formula; space group; case; theory; surface energy [J/m²]
Ag3Rh(PO4)2; #12; (110) surface, AgO (out of AgPO) termination above P (out of AgPO) and 2 O; r2SCAN; 1.01
AuInO2; #166; (11-20) surface, AuInO2 termination above AuInO2; r2SCAN; 1.04
Ti5C4N; #71; (011) surface, a half layer of N termination above Ti; r2SCAN; 2.41
NiPtSe4; #10; (100) surface, Se termination above Se and NiPt; r2SCAN+rVV10; 0.25
Sr4PdO6; R-3c; (11-20) surface, ending in 2 Sr over 2 O; r2SCAN; 0.92
SrPd2P2; #139; (101) surface, P termination above Pd; r2SCAN; 0.98
CaSnO3; R-3; (0001) surface, ending in Ca over 3 O; r2SCAN; 0.93
La3AsO3; #12; (10-2) surface, LaO3 termination above La; r2SCAN; 0.81
L12 ZrIr3; Pm-3m; (111) surface, ending in ZrIr3 over ZrIr3; r2SCAN; 2.59
BaCaMgF6; #163; (10-10) surface, Mg (out of CaMg) termination above 2 F, 2 F, Ca (out of CaMg) and 2 F; r2SCAN; 0.69
YAgW2O8; #12; (11-1) surface, a half layer of O termination above a half layer of O and Ag; r2SCAN; 0.69
InSiSe3; #162; (10-12) surface, Se termination above Se, InSi, Se and Se; r2SCAN+rVV10; 0.35
La3Rh4Ga2Si2; #71; (100) surface, La3Rh4Ga2Si2 termination above La3Rh4Ga2Si2; r2SCAN; 1.38
InAlSb2; I-42d; (110) surface, ending in Sb over InAl; r2SCAN+rVV10; 0.65
TiIrPtAl; #119; (001) surface, a half layer of TiAl termination above IrPt; r2SCAN; 2.58
Rb2Pt(CN)4; #74; (100) surface, a half layer of Rb termination above N; r2SCAN; 0.20
Y6OsI10; #2; (11-3) surface, 4 I (out of Y4OsI10) termination above Y, Y4OsI6 (out of Y4OsI10) and Y; r2SCAN+rVV10; 0.36
ScPdPtGa; #216; (100) surface, a half layer of PdPt termination above ScGa; r2SCAN; 1.67
Ca3WO6; #14; (10-1) surface, O termination above O, O and Ca; r2SCAN; 1.19
SrMoAsO6; #149; (2-1-12) surface, O termination above O, O and SrMoAs; r2SCAN+U; 0.45
SrZn2; #74; (011) surface, Sr termination above Zn; r2SCAN; 0.54
LaSbTe; P4/nmm; (100) surface, ending in LaSbTe over LaSbTe; r2SCAN+rVV10; 0.91
C10H10N8Ni; #2; (110) surface, H termination above a half layer of C6H4N6, C, HN, C, H, Ni, H, N, CHN, H, CH, C3HN2, C3HN2, CH, H, CHN, N, H, Ni, H, C, HN, C, H, C6H4N6, H, C and N; r2SCAN+rVV10; 0.30
LuIr3B2; #191; (11-21) surface, a half layer of Ir termination above LuIr2B2; r2SCAN; 1.97